According to r²SCAN, CuCo2VS4 in Cmm2, no. 35 has a ρ of 3.96 g/cm^3, an E_compound − E_competing phases of 34 meV atom⁻¹ and an E_coh per atom of 4.41 eV per atom.
According to r2SCAN+U, CuMn(CO3)2 in P-1, no. 2 has a ρ of 4.02 g/cm^3 and an E_compound − E_competing phases of 2 meV atom⁻¹.
At the r2SCAN+U level, LiFe2CrO4 in C2, no. 5 shows a ρ of 5.18 g/cm^3 and an E_compound − E_competing phases of 52 meV atom⁻¹.
At the r²SCAN level, BaAuAs in P63/mmc, no. 194 shows a ρ of 8.22 g/cm^3, an E_compound − E_competing phases of -154 meV atom⁻¹, an E_coh per atom of 3.86 eV per atom and a DOS(EF) of 0.04 per eV per atom.
According to r2SCAN+U, KCr3O4 in Pmmm, no. 47 has a ρ of 4.20 g/cm^3, an E_compound − E_competing phases of 291 meV atom⁻¹ and a DOS(EF) of 0.36 per eV per atom.
According to r²SCAN, Dy2RhAg in Fm-3m, no. 225 has a ρ of 10.38 g/cm^3, an E_compound − E_competing phases of 26 meV atom⁻¹ and a DOS(EF) of 0.57 per eV per atom.
According to r²SCAN, ScTiO3 in R-3, no. 148 (spin-unpolarized) has a ρ of 4.25 g/cm^3, an E_coh per atom of 6.87 eV per atom and a DOS(EF) of 0.807 per eV per atom.
At the GGA-PBE level, LiOCN in Cm, no. 8 shows a ρ of 1.58 g/cm^3 and an E_coh per atom of 5.46 eV per atom.